Q: What does r2SCAN, on the structure from r2SCAN+rVV10, of the electrons alone, at long wavelengths give for SnTe in #62?
A: The n_r2SCAN is 4.494 and the Δn (r2SCAN) is 0.739.
Experimentally, SnTe (Fm-3m) has a refractive index of 6.5.

Q: What does r2SCAN+U give for Li4Mn3Ti5O16 in P1?
A: The bulk modulus B0 is 121 GPa.

Task: estimate the the Boltzmann equation for a metal (on r2SCAN's electron-phonon coupling, with PBEsol's spin-orbit correction) result for HfSc3N4 in #221 (spin-orbit: if heavy).
Answer: ρph(300 K) from r2SCAN with any SOC correction 11.31 uOhm cm, phonon-limited resistivity at 300 K along the most conductive direction (r2SCAN, with any spin-orbit correction) 11.31 uOhm cm, ratio of worst-direction to best-direction resistivity in r2SCAN, after any SOC correction 1.00, electron MFP at 300 K (r²SCAN, incl. SOC correction if any) 16.4 nm, τ_Drude (300 K, r2SCAN, SOC-corrected where applicable) 16.9 fs and r2SCAN square-wire resistivity ρ (w = 8 nm, T = 300 K, any SOC correction included) 25.4 uOhm cm

Task: estimate the HSE06 result for A-type Tm2SiO5 (remark: 4f levels left out).
Answer: computed smallest valence-to-conduction band separation at the same k-point 6.79 eV and computed band gap including spin-orbit coupling 6.50 eV

Task: estimate the r2SCAN+U result for NiMn2V3P6O24 in #146 (remark: without scattering by spins).
Answer: κph,a (300 K, r2SCAN+U BTE) 2.57 W/m·K, b-axis κL at 300 K from the phonon BTE with r2SCAN+U 2.57 W/m·K, r²SCAN+U Boltzmann transport lattice thermal conductivity κ_lat along [001] at 300 K 2.51 W/m·K, lattice thermal conductivity along the most conductive direction at 300 K (BTE, r2SCAN+U) 2.57 W/m·K and average lattice thermal conductivity of the isotopically pure crystal at 300 K (BTE, r2SCAN+U) 2.55 W/m·K

Q: What does r²SCAN give for VSb6O12 in #148?
A: The volume per atom is 15.1 Å³ per atom.

Q: What does strained cells' levels (r2SCAN, without spin-orbit coupling) give for BeCd4Te5 in #82?
A: The hole deformation potential is 1.7 eV.

Task: estimate the r2SCAN+rVV10 result for graţianite (MnBi2S4).
Answer: phonon mean free path at 50% cumulative lattice thermal conductivity at 300 K (BTE, r2SCAN) 16.7 nm and 4-phonon to total scattering rate ratio for heat-carrying modes (phonon BTE, r2SCAN, 300 K) 10.0 %